low-density a-InGaZnO₄ model with ρ = 5.53 g·cm⁻³, O atom (bonded to 1 In, 1 Ga and 1 Zn; 2.68 Å from the defect) at an O vacancy (charge +2; the missing O was bonded to 1 In, 2 Ga and 1 Zn; nearest metals Ga at 2.1 Å, Ga at 2.2 Å, In at 2.5 Å, Zn at 2.8 Å and Ga at 3.7 Å) | HSE06 on r²SCAN geometries (remark: such values missed their lab check; a learned potential made the glass) | oxygen-17 quadrupolar coupling C_Q: 4.53 MHz
amorphous In-Ga-Zn-O (In:Ga:Zn = 2:1:1), O atom (bonded to 1 In, 1 Ga and 1 Zn; 3.20 Å from the defect) at interstitial H (charge -1; as H on metal; nearest metals Ga at 1.6 Å, In at 2.1 Å, Ga at 2.9 Å, Ga at 3.3 Å and Ga at 3.7 Å) | LAK on r²SCAN geometries (remark: such values missed their lab check; a learned potential made the glass; usually not the lowest form at this charge; includes a lasting rearrangement of the glass) | oxygen-17 quadrupolar coupling C_Q: 4.42 MHz
amorphous In-Ga-Zn oxide (In:Ga:Zn = 1:3:2), O atom (bonded to 1 In, 1 Ga and 1 Zn at 1.87 to 2.07 Å), defect-free, quenched sample 2 | DFT (r2SCAN) (remark: such values missed their lab check; a learned potential made the glass) | oxygen-17 quadrupolar coupling C_Q: 2.80 MHz | quadrupolar asymmetry parameter ηQ: 0.46
amorphous In-Ga-Zn-O (In:Ga:Zn = 4:2:3), O atom (bonded to 4 In at 2.08 to 2.19 Å), defect-free quenched configuration #2 | HSE06 on r²SCAN geometries (remark: such values missed their lab check; a learned potential made the glass) | oxygen-17 quadrupolar coupling C_Q: 1.19 MHz
amorphous indium-gallium oxide (2:1 In:Ga), O atom (bonded to 2 In and 2 Ga at 1.86 to 2.45 Å), defect-free quenched configuration #2 | LAK on r²SCAN geometries (remark: such values missed their lab check; a learned potential made the glass) | oxygen-17 quadrupolar coupling C_Q: 4.32 MHz
amorphous In-Zn oxide (In:Zn = 1:2), O atom (bonded to 2 In and 2 Zn; 3.30 Å from the defect) at interstitial H (charge -1; as H on metal; nearest metals Zn at 1.6 Å, In at 1.9 Å, Zn at 2.7 Å, Zn at 2.8 Å and Zn at 2.8 Å) | LAK on r²SCAN geometries (remark: such values missed their lab check; a learned potential made the glass; the structure isn't a minimum in HSE06; usually not the lowest form at this charge) | oxygen-17 quadrupolar coupling C_Q: 2.68 MHz
amorphous In2O3, O atom (bonded to 4 In; 3.07 Å from the defect) at interstitial H (charge -1; as H on metal; nearest metals In at 1.9 Å, In at 2.0 Å, In at 2.9 Å, In at 3.1 Å and In at 3.1 Å) | DFT (r2SCAN) (remark: such values missed their lab check; a learned potential made the glass; usually not the lowest form at this charge) | oxygen-17 quadrupolar coupling C_Q: -2.12 MHz | quadrupolar asymmetry parameter ηQ: 0.63